Computed values

According to MGGAC, urea (CH4N2O) (P-421m) has a m_e* of 0.76 m₀.
At the DFT (PBEsol) level, LiNaTa2S6 (No. 38) shows a m_e* of 0.73 m₀.
At the HSE06 hybrid DFT level, Sr3Al3Ge2TaO14 (No. 150) (with the lattice vectors of Sr3Ga3Ge2TaO14) shows a m_e* of 0.45 m₀.
At the HSE06 hybrid DFT level, Pb3CdTe4 (No. 38) shows a m_e* of 0.33 m₀.
At the LAK level, lutetium scandium oxide (No. 160) (with the lattice vectors of GaScO3) shows a m_e* of 0.79 m₀.
At the DFT-LDA level, C4H6I2N2Zn (Cmcm) shows a m_e* of 0.92 m₀.
According to r2SCAN meta-GGA, In8Al2P8BiSb (No. 6) (remark: doubtful: the gap is so narrow that the bands may be inverted) has a m_e* of 0.06 m₀.
According to DFT (PBEsol), SnGe4S3Te2 (No. 160) (+2.4% biaxial (0001) strain at constant perpendicular cell length) has a m_e* of 0.18 m₀.
According to non-SCC DFTB+LJ (tight binding), C14H10 (No. 4) (under 2 GPa pressure) (remark: doubtful) has a m_e* of 8.99 m₀.
According to DFT (PBEsol), Mg3Cd3S4Se2 (No. 156) (biaxial ε_∥ = +1.5%, (0001) plane) has a m_e* of 0.17 m₀.
At the DFT (PBEsol) level, Li3YAs2 (P-3m1) (on the lattice of Li3AcAs2) (remark: doubtful) shows a m_e* of 0.35 m₀.
At the mBJ level, CSe2 (Pnma) shows a m_e* of 1.43 m₀.
At the r2SCAN meta-GGA level, LaAg2SbO2Se2 (No. 99) (remark: doubtful: the gap is so narrow that the bands may be inverted) shows a m_e* of 0.16 m₀.
At the MS-B86bl level, rhombohedral yttrium oxide chloride shows a m_e* of 1.25 m₀.
According to LAK, Hf3ZrO8 (No. 121) (+2% biaxial (001) strain at constant perpendicular cell length) (remark: doubtful) has a m_e* of 0.91 m₀.
At the r2SCAN meta-GGA level, LiSn2Cl5 (No. 1) (biaxial ε_∥ = +3%, (001) plane) shows a m_e* of 1.14 m₀.
According to rev-vdW-DF2, ZrPt2S2Se4 (Cm) has a m_e* of 0.35 m₀.
According to MS-B86bl, Mg3ZnSe2Te2 (Pmm2) has a m_e* of 0.21 m₀.
According to r2SCAN+rVV10, HfSi3C4 (P-43m) (Imm2 order with 50% unlike pairs) has a m_e* of 0.38 m₀.
According to r2SCAN meta-GGA, Sr2Ca4SeTe5 (No. 12) (+2% [010] uniaxial strain, lateral dimensions fixed) (remark: doubtful) has a m_e* of 0.38 m₀.
According to DFT (PBEsol), ScAgSe2 (No. 156) has a m_e* of 0.77 m₀.
According to HSE06 hybrid DFT, BeSiAs2 (No. 38) has a m_e* of 0.26 m₀.
At the HSE06 hybrid DFT level, Na2GeN2 (No. 12) shows a m_e* of 0.33 m₀.
According to DFT-LDA, C4H8N10O8 (No. 2) (under 1 GPa pressure) (remark: doubtful) has a m_e* of 4.24 m₀.